First-principles data

We ran B2GP-PLYP-D3(BJ)//ωB97X-D3(BJ) on the gas-phase dissociative electron attachment e⁻ + NEt3 → CH3CH2N(CH2CH2)CH2CH3 + H⁻ (parent molecule: triethylamine) (remark: not checked against measurements) and found that its thermodynamic energy threshold E_thr at 0 K is 3.68 eV.
When an Al atom (bonded to 7 Ti at 2.73 to 2.89 Å and 2 Hf at 2.76 to 3.02 Å; in the electrode's outer plane) in a stack of Ti₃AlC(001)/a-HfO₂/Ti₃AlC(001) stack is calculated with DFT-r2SCAN (remark: one small model of the interface; the stack's own moments are left out), the ground-state Bader charge of Al is -1.34 e.
We ran rev-vdW-DF2 on the splitting of adsorbed SiHI into adsorbed SiH and one iodine adatom on the silicon-terminated (10-11) plane of hexagonal MoSi₂ (remark: not checked against measurements; the surface itself rearranges) and found that its ΔE of reaction with adsorbates at infinite separation is -0.60 eV.
We ran PBEsol on rescaled r2SCAN geometries on O trapped at a vacancy of Mo in Mo3Al in Pm-3n (O next to 1 Al and 3 Mo, including the vacancy's formation, O taken from O2 gas, removed Mo referred to the pure element) (remark: not checked against measurements) and found that its solution energy E_sol excluding zero-point energy is 1.10 eV and its ΔE_sol (with r2SCAN ZPE correction) is 1.12 eV.
We ran r2SCAN+rVV10 on Ta(NtBu)(NEt2)3 adsorbed on TiN(111), with a full layer of O in the places of the next N, and H on one O in three (molecularly adsorbed at 0.62 per nm²) (remark: an idealized termination; at best metastable, as a reacted form is lower in r2SCAN+rVV10) and found that its total Bader charge summed over the adsorbate atoms, net of nuclear charge is 0.13 e and its work function change upon adsorption is -0.22 eV.
When conversion of one Mo(C₆H₆)₂(g) with 9 CH₃OH(g) to Mo(s), releasing 9 CO(g) and 12 CH₄(g) is calculated with ωB97M-V with measured sublimation enthalpies (remark: this method missed its lab check), the reaction enthalpy at 298 K is -4.43 eV.
We ran transition-state theory on r2SCAN+rVV10 on an isolated Mo adatom on Cu(110) (remark: this method missed its lab check on barriers; the adatom is metastable, as it's lower once it enters or rearranges the surface; functionals disagree on its spin) and found that its hopping rate per path in the easiest direction at 25 °C is 4.3e+09 s⁻¹, its hopping rate per path in the easiest direction at 100 °C is 1.4e+10 s⁻¹ and its hopping rate per path in the easiest direction at 250 °C is 5.4e+10 s⁻¹.
When a Si dangling bond (backed by three Si, a centre of the Pb family) near the interface of SiO2 on Si(001) (model 2) (1.2 Å into the Si from interface 2, total charge 0, reaction: Si-H + HF → Si-F + H2) is calculated with HISS (remark: one path at one site in one model; more than one step, with one saddle converged; not checked against measurements), the energy of the activated complex (ref. charge-neutral passivated site alone and free HF) is 1.84 eV.